First-principles data

| crystal | symmetry | system | method | remark | result | experimental value |
|---|---|---|---|---|---|---|
| CuMnP | #129 | +2.4% [100] uniaxial strain | PBE | - | average DOS within approximately ±0.2 eV of the Fermi level 0.282 states/eV per atom; maximum local spin moment 2.935 μ_B; strain-induced change in total energy 2.630 meV/atom; applied uniaxial stress (σ > 0 for tension) 3.079 GPa | - |
| AuAg2Sn | P-6m2 | - | PW91 | - | average DOS within approximately ±0.2 eV of the Fermi level 0.415 states/eV per atom; Fermi-surface average of v_F 9.748 10⁵ m/s | - |
| IrCo | P63/mmc | +3.6% biaxial strain in the (0001) plane | PBEsol | not the ground state | average DOS within approximately ±0.2 eV of the Fermi level 1.468 states/eV per atom; Fermi-surface average of v_F 2.868 10⁵ m/s; degree of spin polarisation around E_F -22.97 %; maximum local spin moment 1.852 μ_B | - |
| HfZrTi2Si4 | #6 | +2% (010) biaxial strain | PBEsol | - | average DOS within approximately ±0.2 eV of the Fermi level 0.325 states/eV per atom; strain-induced change in total energy 10.51 meV/atom; mean in-plane stress (negative in compression) 5.198 GPa | - |
| TaW | #166 | - | LDA | - | average DOS within approximately ±0.2 eV of the Fermi level 1.120 states/eV per atom; Fermi-surface average of v_F 5.067 10⁵ m/s | - |
| CdVO3 | P4mm | on the lattice of PbVO3 | SCAN | - | average DOS within approximately ±0.2 eV of the Fermi level 0.146 states/eV per atom; degree of spin polarisation around E_F 77.85 %; maximum local spin moment 0.899 μ_B | - |
| Mn3Fe2RuAs3 | Amm2 | - | PBE | - | average DOS within approximately ±0.2 eV of the Fermi level 0.440 states/eV per atom; degree of spin polarisation around E_F -43.31 %; maximum local spin moment 3.161 μ_B | - |
| NbWSSe3 | #156 | -1% (0001) biaxial strain | LDA | - | average DOS within approximately ±0.2 eV of the Fermi level 0.470 states/eV per atom | - |
| MgCuO2 | P3m1 | - | LDA | - | average DOS within approximately ±0.2 eV of the Fermi level 0.698 states/eV per atom; degree of spin polarisation around E_F -9.17 %; maximum local spin moment 0.159 μ_B | - |
| bcc iron | #229 | - | PBEsol | - | average DOS within approximately ±0.2 eV of the Fermi level 0.949 states/eV per atom; Fermi-surface average of v_F 4.151 10⁵ m/s; degree of spin polarisation around E_F 44.62 %; G_VRH 101.2 GPa; Hill-averaged Young's modulus 262.4 GPa; elastic tensor component C11 315.0 GPa | shear modulus 82 GPa (polycrystal, electrolytic), Young's modulus 211 GPa (bcc), C11 242 GPa (α, single crystal, 293 K, ultrasonic) |
| full-Heusler MnNi2Sn | - | - | LDA | - | average DOS within approximately ±0.2 eV of the Fermi level 0.628 states/eV per atom; Fermi-surface average of v_F 4.538 10⁵ m/s; degree of spin polarisation around E_F -27.30 %; maximum local spin moment 3.677 μ_B | - |
| indium nitride | #187 | - | rev-vdW-DF2 | doubtful | average DOS within approximately ±0.2 eV of the Fermi level 0.211 states/eV per atom | - |
| CaHg2Sb2 | I4/mmm | at 2 GPa | PBE | - | average DOS within approximately ±0.2 eV of the Fermi level 0.478 states/eV per atom | - |
| nickeline (nickel arsenide) | - | external pressure of 10 GPa | revPBE | - | average DOS within approximately ±0.2 eV of the Fermi level 0.532 states/eV per atom; Fermi-surface average of v_F 5.592 10⁵ m/s | - |
| Zr2Nb3C2N3 | #160 | - | r2SCAN+rVV10 | - | average DOS within approximately ±0.2 eV of the Fermi level 0.327 states/eV per atom | - |
| titanium trialuminide | #123 | - | RPBE+SOC | - | average DOS within approximately ±0.2 eV of the Fermi level 0.781 states/eV per atom; Fermi-surface average of v_F 4.016 10⁵ m/s | - |
| InAuO | #123 | - | WC | - | average DOS within approximately ±0.2 eV of the Fermi level 0.344 states/eV per atom | - |
| CdSnSbBi | #160 | +1.5% (0001) biaxial strain | PBE+SOC | - | average DOS within approximately ±0.2 eV of the Fermi level 0.148 states/eV per atom | - |
| ordered Al0.5Ga0.5 | #123 | - | rVV10 | - | average DOS within approximately ±0.2 eV of the Fermi level 0.400 states/eV per atom; Fermi-surface average of v_F 14.47 10⁵ m/s | - |
| CdSn4S2Te3 | #107 | at the lattice parameters of PbSn4S2Te3 | rSCAN | - | average DOS within approximately ±0.2 eV of the Fermi level 0.133 states/eV per atom | - |
| Fe6PtGe | #123 | -0.8% [001] uniaxial strain | WC | - | average DOS within approximately ±0.2 eV of the Fermi level 0.788 states/eV per atom; degree of spin polarisation around E_F -23.01 %; maximum local spin moment 2.588 μ_B | - |
| HoRu2Sn2 | I4/mmm | - | PBEsol | - | average DOS within approximately ±0.2 eV of the Fermi level 1.255 states/eV per atom; degree of spin polarisation around E_F -52.19 %; maximum local spin moment 3.558 μ_B | - |
| RhCu2 | #139 | - | PBE | - | average DOS within approximately ±0.2 eV of the Fermi level 1.045 states/eV per atom; Fermi-surface average of v_F 3.213 10⁵ m/s; degree of spin polarisation around E_F -11.48 % | - |
| Ta3Co3Ge2Si | #174 | - | PBEsol | - | average DOS within approximately ±0.2 eV of the Fermi level 0.755 states/eV per atom | - |